r2SCAN run on CuAg5Au2 [No. 55] finished: electric field gradient Vzz at Au = -5.61 ×10²¹ V/m², electric field gradient asymmetry η at the gold nucleus = 0.27
r2SCAN+rVV10 run on K2BaHgAs2 [Pmc21] finished: electric field gradient Vzz at Hg = 46.5 ×10²¹ V/m², electric field gradient asymmetry η at the mercury nucleus = 0.01
r2SCAN run on Ba2PtZn3Ga4 [P-4m2] finished: electric field gradient Vzz at Pt = 23.3 ×10²¹ V/m², electric field gradient asymmetry η at the platinum nucleus = 0.00
r2SCAN run on PtZn2Ga [No. 12] finished: electric field gradient Vzz at Pt = -6.22 ×10²¹ V/m², electric field gradient asymmetry η at the platinum nucleus = 0.19
r2SCAN run on RbFeOsP2 [No. 119] finished: electric field gradient Vzz at Fe = -0.30 ×10²¹ V/m², electric field gradient asymmetry η at the iron nucleus = 0.07
r2SCAN run on Sr2BiIrO6 [No. 14] finished: electric field gradient Vzz at Ir = 19.4 ×10²¹ V/m², electric field gradient asymmetry η at the iridium nucleus = 0.46, magnitude of e²qQ/h at the Ir site = 382 MHz, Ir NQR frequency ν_NQR (highest line) = 198 MHz
r2SCAN run on BaRhZn [No. 129] finished: electric field gradient Vzz at Zn = 5.48 ×10²¹ V/m², magnitude of e²qQ/h at the Zn site = 16.2 MHz, Zn NQR frequency ν_NQR (highest line) = 4.85 MHz
r2SCAN run on FeNiRh2Pt [No. 11] finished: electric field gradient Vzz at Pt = -1.06 ×10²¹ V/m², electric field gradient asymmetry η at the platinum nucleus = 0.68
r2SCAN run on Gd2BiAuO6 [No. 2] finished: electric field gradient Vzz at Au = 12.6 ×10²¹ V/m², electric field gradient asymmetry η at the gold nucleus = 0.65, magnitude of e²qQ/h at the Au site = 167 MHz, Au NQR frequency ν_NQR (highest line) = 89.2 MHz
r2SCAN run on Ba2Pt6GaB [R-3m] finished: electric field gradient Vzz at B = 0.01 ×10²¹ V/m²
r2SCAN run on LaY2Ir [No. 62] finished: electric field gradient Vzz at Ir = 33.8 ×10²¹ V/m², electric field gradient asymmetry η at the iridium nucleus = 0.38, magnitude of e²qQ/h at the Ir site = 667 MHz, Ir NQR frequency ν_NQR (highest line) = 341 MHz
r2SCAN run on Ni6PtCu2 [C2/m] finished: electric field gradient Vzz at Pt = 2.59 ×10²¹ V/m², electric field gradient asymmetry η at the platinum nucleus = 0.86
r2SCAN run on CuAuZn2 [No. 119] finished: electric field gradient Vzz at Au = -14.1 ×10²¹ V/m², electric field gradient asymmetry η at the gold nucleus = 0.00
r2SCAN run on MgPd14Pt [P4/mmm] finished: electric field gradient Vzz at Pt = 2.42 ×10²¹ V/m², electric field gradient asymmetry η at the platinum nucleus = 0.00
r2SCAN run on Ba2IrO4 [No. 123] finished: electric field gradient Vzz at Ir = 50.5 ×10²¹ V/m², electric field gradient asymmetry η at the iridium nucleus = 0.00
r2SCAN+U run on BiFeIrO6 [No. 163] finished: electric field gradient Vzz at Ir = 15.7 ×10²¹ V/m², electric field gradient asymmetry η at the iridium nucleus = 0.00, magnitude of e²qQ/h at the Ir site = 311 MHz, Ir NQR frequency ν_NQR (highest line) = 155 MHz